First-principles data

(103) Bi₂O₂Se surface (I4/mmm), top layer O, then Bi, from the bulk band edges
functional: HSE06
CBM depth below vacuum: 4.1 eV